DFT results

GaPtYCa in Amm2, orthorhombic by GGA-PBEsol (remark: without LO-TO splitting) -> highest Γ-point phonon frequency 215 1/cm
ordered Sc0.25Ga0.25Al0.5N in Cmmm, orthorhombic, -1.5% uniaxial strain along [100] by PET-OMAD-S (machine-learned potential) -> strain-induced change in total energy 2.736 meV/atom, uniaxial stress σ (positive in tension) -6.433 GPa
PdCs2Te2 in Immm, orthorhombic by mBEEF -> average volume per atom 40.0 Å³/atom
Mg3BN3 in P4/mmm, tetragonal, +1.6% biaxial strain in the (001) plane by r²SCAN -> a-axis lattice constant 3.126 Å, c-axis lattice parameter 7.802 Å, crystal density 2.739 g/cm³, mean nearest-neighbour distance 1.750 Å, shortest bond length from Mg to its first coordination sphere 2.005 Å, longest Mg bond length in the first coordination shell 2.279 Å; vs expt.: Mg3BN3 (hexagonal, Mg3BN3(I), low-pressure phase, P63/mmc): density = 2.39 g/cm³
InScS2 in P6_3/mmc, hexagonal, -1.5% biaxial strain in the (0001) plane by PBEsol+D3(BJ)-ATM -> strain-induced change in total energy 3.511 meV/atom, average in-plane stress (σ_xx + σ_yy)/2 (tensile > 0) -1.860 GPa
ordered Mg0.2Hg0.8S0.2Te0.8 in I-4m2, tetragonal, -0.75% biaxial strain in the (001) plane by MACE-MPA-0 (machine-learned potential) -> average volume per atom 34.3 Å³/atom
AlSb, +1% uniaxial strain along [110] by WC -> computed E_g (direct) 1.288 eV; vs expt.: unstrained AlSb (F-43m): smallest direct gap = 2.2 eV
MoCoRh5In in Pmmm by PET-OMat-S (machine-learned potential) -> incompressibility 198 GPa
AgGa2Ge in P4/mmm, on the lattice of MgGa2Ge by LDA (remark: doubtful) -> avg. Fermi velocity v_F 11.05 10⁵ m/s
Ba2SrMnReO8 in R3m by HSE -> formation energy -2.14 eV/atom
CoV2 in I4/mcm, tetragonal by BLYP -> density of states within about 0.2 eV of the Fermi energy 1.228 states/eV per atom
CdNbAu2 in P4/mmm by BEEF-vdW -> frequency of the lowest Γ-point optical mode (negative values denote imaginary frequencies) 66.18 1/cm